We ran HSE06 on an O vacancy near the interface of Al2O3 on Si(001) (6.7 Å into the amorphous Al2O3 from interface 1, the upper (001) face of Si against Al2O3, at a site bonded to 3 Al) (remark: one site in one model; includes a wider rearrangement of the stack; not converged with the cell's size; a lower structure may be missing; this method missed its lab check) and found that its ε(+2/0) − E_VBM, Si is 0.49 eV, its (+2/0) charge transition level below the CBM of Si is 0.63 eV, its +2/0 trap level above the valence band edge of amorphous Al₂O₃ is 3.21 eV and its separation between the amorphous Al₂O₃ conduction-band edge and the +2/0 trap level, EC − Et is 2.22 eV.

We ran TASK on an N DB with two Si back bonds near the Si₃N₄/(001) Si interface (0.4 Å into the a-Si₃N₄ from interface 1) (remark: one site in one model; the defect moves or rebonds away from this site; the same calculation in HSE06 missed its lab check) and found that its ε(+1/0) − E_VBM, Si is 0.02 eV and its ε(0/-1) − E_VBM, Si is 0.40 eV.

When an O vacancy near the interface of HfO2/SiO2 on Si(110) (4.8 Å into the amorphous HfO2 from interface 2, the first interface of SiO2 with HfO2, at a site bonded to 3 Hf) is calculated with HSE06 (remark: one site in one model; not converged with the cell's size; a lower structure may be missing; this method missed its lab check), the ε(+2/+1) − E_VBM, Si is 0.93 eV, the (+2/+1) charge transition level below the CBM of Si is 0.20 eV, the +2/+1 trap level above the valence band edge of amorphous SiO₂ is 4.64 eV, the separation between the amorphous SiO₂ conduction-band edge and the +2/+1 trap level, EC − Et is 2.83 eV, the +2/+1 trap level above the valence band edge of amorphous HfO₂ is 3.64 eV and the separation between the amorphous HfO₂ conduction-band edge and the +2/+1 trap level, EC − Et is 1.92 eV.

We ran HSE06 on vacant N site near the junction of Si₂N₂O with the (001) surface of Si (0.4 Å into the Si from interface 2, Si coordination 3) (remark: one site in one model; a metastable level; this method missed its lab check) and found that its ε(0/-1) − E_VBM, Si is 1.04 eV, its (0/-1) charge transition level below the CBM of Si is 0.08 eV, its 0/-1 trap level above the valence band edge of amorphous Si₂N₂O is 2.82 eV and its separation between the amorphous Si₂N₂O conduction-band edge and the 0/-1 trap level, EC − Et is 2.19 eV.

When interstitial H near the Si₄O₅N₂/Si(001) interface (z = 1.9 Å into a-Si₄O₅N₂ (z = 0 at interface 2), nearest bonded atoms 1 N at q = +1 and 1 Si at q = -1) is calculated with r2SCAN (remark: one site in one model; one charge is only metastable; its depth differs with its charge; the same calculation in HSE06 missed its lab check), the ε(+1/-1) − E_VBM, Si is 0.80 eV.

When a silicon monovacancy near the interface of HfO₂ with the (001) face of silicon (Si region, 3.1 Å from its upper (001) boundary with HfO₂ (interface no. 1), 4 Si in the site's first coordination shell) is calculated with r2SCAN (remark: one site in one model; includes a wider rearrangement of the stack; the carrier is trapped on other atoms nearby; not converged with the cell's size; the same calculation in HSE06 missed its lab check), the ε(+2/+1) − E_VBM, Si is 0.38 eV.

We ran HISS on an oxygen vacancy close to the Si(001)–SiO₂ interface in structural model 2 (0.2 Å from interface 1 in a-SiO₂, coordinated by 2 Si) (remark: one site in one model; one charge is only metastable; the same calculation in HSE06 missed its lab check) and found that its ε(+1/0) − E_VBM, Si is -1.86 eV.

We ran TASK on an O vacancy near the interface of Hf₀.₅Zr₀.₅O₂/SiO₂ on Si(001) (0.1 Å into the amorphous Hf0.5Zr0.5O2 from interface 3, the second interface of SiO2 with Hf0.5Zr0.5O2, at a site bonded to 1 Si + 1 Zr) (remark: one site in one model; one charge is only metastable; a lower structure may be missing; the same calculation in HSE06 missed its lab check) and found that its ε(+2/0) − E_VBM, Si is -0.26 eV.